Computed values

Within vdW-DF2, Ir1 La8 Pt2 Ru1 (#10) is found to have a density of states within about 0.4 eV of the Fermi level of 1.064 states/eV per atom.

Within r2SCAN+rVV10, monoclinic GeSbTe<sub>3</sub> (#8) is found to have a density of states within about 0.4 eV of the Fermi level of 0.487 states/eV per atom.

An aluminum atom occupying a cobalt lattice site (Al<sub>Co</sub>) in tetragonal Co<sub>4</sub>PdSe<sub>8</sub> (cobalt palladium selenide) (#119) (1 in 8) was studied in r2SCAN, where its density of states within about 0.4 eV of the Fermi level equals 0.559 states/eV per atom.

Within PBEsol, a chlorine atom occupying a carbon lattice site (Cl<sub>C</sub>) in MAX-phase Ti<sub>2</sub>GaC (1 in 8) is found to have a density of states within about 0.4 eV of the Fermi level of 0.428 states/eV per atom.

orthorhombic La<sub>2</sub>Sb (lanthanum antimonide) (#62) was studied in HSE12, where its density of states within about 0.4 eV of the Fermi level equals 0.779 states/eV per atom.

A titanium atom occupying a tin lattice site (Ti<sub>Sn</sub>) (site 1 of 2) in monoclinic Sn<sub>6</sub>AsTe<sub>3</sub>S<sub>2</sub> (#12) (1 in 18) was studied in HSE06 (remark: doubtful), where its density of states within about 0.4 eV of the Fermi level equals 0.151 states/eV per atom.

Within LDA, Lu substituting for Y in MgYCu (P-62m) (11.1% Lu) is found to have a density of states within about 0.4 eV of the Fermi level of 0.859 states/eV per atom.

Within BEEF-vdW, orthorhombic Sc<sub>4</sub>SnSe<sub>3</sub> (scandium tin selenide) (#65) is found to have a density of states within about 0.4 eV of the Fermi level of 0.501 states/eV per atom.

Mg substituting for Mo in Mo2C (P-31m) (1 in 18) was studied in HSEsol, where its density of states within about 0.4 eV of the Fermi level equals 0.420 states/eV per atom.

Within r2SCAN, Ca2Cu3InGa4 (P-4m2) is found to have a density of states within about 0.4 eV of the Fermi level of 0.390 states/eV per atom.

Within r2SCAN-L, a neutral germanium-site vacancy (V<sub>Ge</sub>) in trigonal LaGeI (#164) (24-atom cell) (remark: doubtful) is found to have a density of states within about 0.4 eV of the Fermi level of 0.337 states/eV per atom.

Within r2SCAN, an indium atom occupying an aluminum lattice site (In<sub>Al</sub>) in trigonal Sc-Co-Al-Sn compound Sc<sub>3</sub>CoAl<sub>3</sub>Sn<sub>2</sub> (#157) (1 in 9) is found to have a density of states within about 0.4 eV of the Fermi level of 0.421 states/eV per atom.

cubic Sc-Ni-Au compound ScNi<sub>4</sub>Au (#216) was studied in r2SCAN, where its density of states within about 0.4 eV of the Fermi level equals 1.007 states/eV per atom.

Within HSE06, a tin atom occupying a silicon lattice site (Sn<sub>Si</sub>) in Mn5Si3-type Zr<sub>5</sub>Si<sub>3</sub> (#193) (1 in 12) is found to have a density of states within about 0.4 eV of the Fermi level of 0.382 states/eV per atom.

Within r2SCAN, a silicon atom occupying a platinum lattice site (Si<sub>Pt</sub>) (site 3 of 3) in tetragonal Pt<sub>3</sub>Al (#127) (1 in 24) is found to have a density of states within about 0.4 eV of the Fermi level of 0.390 states/eV per atom.

W substituting for Hf in ScHf2B6 (P-31m) (1 in 12) was studied in rSCAN, where its density of states within about 0.4 eV of the Fermi level equals 0.129 states/eV per atom.

A neutral nickel-site vacancy (V<sub>Ni</sub>) (6-fold site) in tetragonal PtNi<sub>5</sub>Se<sub>8</sub> (platinum nickel selenide) (#119) (28-atom cell) was studied in r2SCAN, where its density of states within about 0.4 eV of the Fermi level equals 0.589 states/eV per atom.

Pb substituting for Ge in HfTaGe (I4/mmm) (1 in 10) was studied in PBEsol, where its density of states within about 0.4 eV of the Fermi level equals 0.472 states/eV per atom.

Within N12, a neutral iron-site vacancy (V<sub>Fe</sub>) in tetragonal Ta-Fe-Ni compound TaFe<sub>2</sub>Ni<sub>9</sub> (#123) (48-atom cell) is found to have a density of states within about 0.4 eV of the Fermi level of 0.846 states/eV per atom, a spin polarisation near the Fermi level of -40.39 %, a net spin moment of the cell of 32.23 μB and a largest spin moment on one atom of 2.864 μB.

Within r2SCAN, a neutral iridium-site vacancy (V<sub>Ir</sub>) (site 1 of 3) in orthorhombic La-Ir-Cu compound La<sub>4</sub>Ir<sub>3</sub>Cu (#25) (32-atom cell) is found to have a density of states within about 0.4 eV of the Fermi level of 0.610 states/eV per atom.

Within PBEsol, a tin atom occupying a manganese lattice site (Sn<sub>Mn</sub>) in full-Heusler MnFe<sub>2</sub>Si (1 in 8) is found to have a density of states within about 0.4 eV of the Fermi level of 0.747 states/eV per atom, a spin polarisation near the Fermi level of 79.19 %, a net spin moment of the cell of 21 μB and a largest spin moment on one atom of 2.543 μB.

Within r2SCAN, cubic Cu<sub>3</sub>AsS<sub>4</sub> (#215) is found to have a density of states within about 0.4 eV of the Fermi level of 0.349 states/eV per atom.

Pb substituting for Mo (6-fold site) in Mo5Ge3 (C2/c) (1 in 20) was studied in BEEF-vdW, where its density of states within about 0.4 eV of the Fermi level equals 0.767 states/eV per atom.

A neutral Pt-on-Al antisite in RuPtNi2Al4 (P4/mmm) (32-atom cell) was studied in r2SCAN, where its density of states within about 0.4 eV of the Fermi level equals 0.362 states/eV per atom.